Simulation summary

Within hybrid DFT (HSE06), the neutral point defect Vac_Y (14-fold site) in Y4O (space group Pm-3m, cubic) (Y-rich limit, 35-atom supercell) (remark: doubtful: it includes the strain energy of another functional's geometry) is found to have a defect formation energy of 1.15 eV.

The neutral point defect Vac_Nb in MnCrNb2 (space group P4/mmm, tetragonal) (pure-element reservoirs, 32-atom supercell) was studied in DFT (r2SCAN), where its defect formation energy equals 5.11 eV.

Within r2SCAN+SOC, the neutral point defect Vac_Sb in La5Sb3Br (space group P6_3/mcm, hexagonal) (pure-element reservoirs, 36-atom supercell) (remark: doubtful: it includes the strain energy of another functional's geometry) is found to have a defect formation energy of 4.38 eV.

A neutral Zr vacancy in Zr2N (space group P-3m1) (27-atom cell, N-rich) was studied in DFT (r2SCAN), where its defect formation energy equals 1.72 eV.

Within mBEEF, the neutral point defect Vac_Mn (4-fold site) in Mn2Sr2BaSi4O14 (space group C2, monoclinic) (pure-element reservoirs, 46-atom supercell) (remark: doubtful: it includes the strain energy of another functional's geometry) is found to have a defect formation energy of 7.31 eV.

Within DFT (PBEsol), a neutral Ge vacancy (site 3 of 3) in Pd2Ni12Ge7 (space group P-6) (42-atom cell, from the pure elements) is found to have a defect formation energy of 2.71 eV.

The neutral point defect Vac_Mg in MgCaBa3 (space group Cmcm, orthorhombic) (pure-element reservoirs, 30-atom supercell) was studied in SevenNet-0 (machine-learned potential), where its defect formation energy equals 0.08 eV.

The neutral point defect B_i in Sc4Sb3Te (space group Cmmm, orthorhombic) (pure-element reservoirs, 32-atom supercell) was studied in DFT (r2SCAN), where its defect formation energy equals 2.63 eV.

The neutral point defect In_Cu in In2CuLiS4 (space group I-4, tetragonal) (pure-element reservoirs, 40-atom supercell) was studied in MS1 (remark: doubtful: it includes the strain energy of another functional's geometry), where its defect formation energy equals 1.67 eV.

Within r2SCAN+rVV10, the neutral point defect Vac_Ni in NiMnAc2O6 (space group C2/m, monoclinic) (pure-element reservoirs, 40-atom supercell) is found to have a defect formation energy of 3.86 eV.

The neutral point defect Vac_Li (site 3 of 3) in TaLi2O3 (space group C2/m, monoclinic) (pure-element reservoirs, 36-atom supercell) was studied in MACE-MPA-0 (machine-learned potential), where its defect formation energy equals 0.95 eV.

The neutral point defect Vac_B in YBaB12 (space group Fm-3m, cubic) (pure-element reservoirs, 56-atom supercell) was studied in PET-OMAD-S (machine-learned potential), where its defect formation energy equals 3.40 eV.

The neutral point defect Vac_O (next to 1 Ge and 2 Si) in GeSiO4 (space group P2_1/c, monoclinic) (pure-element reservoirs, 36-atom supercell) was studied in DFT (r2SCAN), where its defect formation energy equals 5.75 eV.

The neutral point defect Vac_Sn in SnPb3Se4 (space group P-1, triclinic) (pure-element reservoirs, 32-atom supercell) was studied in r2SCAN+rVV10 (remark: doubtful: it includes the strain energy of another functional's geometry), where its defect formation energy equals 1.42 eV.

A neutral In vacancy in ScIn2N3 (space group Immm) (30-atom cell, from the pure elements) was studied in vdW-DF-C09 (remark: doubtful: it includes the strain energy of another functional's geometry), where its defect formation energy equals 4.59 eV.

The neutral point defect Si_Ge (site 8 of 8) in Ge2Si (space group Pmm2, orthorhombic) (Si-rich limit, 48-atom supercell) was studied in DFT (PBEsol), where its defect formation energy equals 0.04 eV.

Within DFT (r2SCAN), the neutral point defect Cu_P in CuNpPO (space group P4/nmm, tetragonal) (pure-element reservoirs, 32-atom supercell) (remark: doubtful: it includes the strain energy of another functional's geometry) is found to have a defect formation energy of 1.57 eV.

A neutral O vacancy (2-fold site) in NaBiHf2O6 (space group C2/m) (30-atom cell, from the pure elements) was studied in optPBE-vdW (remark: doubtful: it includes the strain energy of another functional's geometry), where its defect formation energy equals 4.69 eV.

The neutral point defect Vac_Al (site 2 of 2) in Al3GaSc12 (space group P4/mmm, tetragonal) (pure-element reservoirs, 32-atom supercell) was studied in DFT (PBEsol), where its defect formation energy equals 3.56 eV.

Within hybrid DFT (HSE06), the neutral point defect Vac_Pt in PtFr2Te2 (space group Immm, orthorhombic) (pure-element reservoirs, 35-atom supercell) (remark: doubtful: it includes the strain energy of another functional's geometry) is found to have a defect formation energy of 2.44 eV.

The neutral point defect He_i in ZnPdSrGe2 (space group I-4m2, tetragonal) (pure-element reservoirs, 25-atom supercell) was studied in DFT (r2SCAN), where its defect formation energy equals 1.68 eV.

A neutral Pt vacancy in BaRhPtIn2 (space group P4/nmm) (30-atom cell, from the pure elements) was studied in DFT (r2SCAN), where its defect formation energy equals 1.86 eV.

Within BEEF-vdW, a neutral U vacancy in UPd2Al3 (space group P6/mmm) (36-atom cell, from the pure elements) (remark: not the ground state; doubtful: it includes the strain energy of another functional's geometry) is found to have a defect formation energy of 3.11 eV.

The neutral point defect Al_i in Al2YbGe2 (space group P-3m1, trigonal) (pure-element reservoirs, 30-atom supercell) was studied in r2SCAN+SOC (remark: doubtful: it includes the strain energy of another functional's geometry), where its defect formation energy equals 2.07 eV.

A neutral Au vacancy in HfNiAuAl (space group P-3m1) (32-atom cell, from the pure elements) was studied in optB88-vdW (remark: doubtful: it includes the strain energy of another functional's geometry), where its defect formation energy equals 1.53 eV.

Within vdW-DF2, the neutral point defect Vac_Mo (site 1 of 2) in Mo2Ta2S7Te (space group P3m1, trigonal) (pure-element reservoirs, 36-atom supercell) (remark: doubtful: it includes the strain energy of another functional's geometry) is found to have a defect formation energy of 5.00 eV.

Within hybrid DFT (HSE06), the neutral point defect Vac_Sb (next to 4 Al) in AlInSb2 (space group P-4m2, tetragonal) (pure-element reservoirs, 32-atom supercell) (remark: doubtful: it includes the strain energy of another functional's geometry) is found to have a defect formation energy of 4.17 eV.

The neutral point defect Vac_Mg in Zn2MgS3 (space group I-4m2, tetragonal) (pure-element reservoirs, 30-atom supercell) was studied in DFT (r2SCAN), where its defect formation energy equals 6.09 eV.

A neutral Hf-on-Pt antisite in Hf6PtSn (space group Pm-3) (32-atom cell, from the pure elements) was studied in r2SCAN+SOC (remark: doubtful: it includes the strain energy of another functional's geometry), where its defect formation energy equals 3.54 eV.

Within hybrid DFT (HSE06), the neutral point defect Vac_Fr in PtFr2H4 (space group I4/mmm, tetragonal) (pure-element reservoirs, 28-atom supercell) (remark: doubtful: it includes the strain energy of another functional's geometry) is found to have a defect formation energy of 3.94 eV.

The neutral point defect Vac_P (site 1 of 2) in Sr4P2ClBr (space group P2/m, monoclinic) (pure-element reservoirs, 32-atom supercell) was studied in DFT (r2SCAN), where its defect formation energy equals 4.30 eV.

The neutral point defect Vac_In in In2Zr8C3N3 (space group P-3m1, trigonal) (pure-element reservoirs, 48-atom supercell) was studied in MS-PBEl (remark: doubtful: it includes the strain energy of another functional's geometry), where its defect formation energy equals 2.96 eV.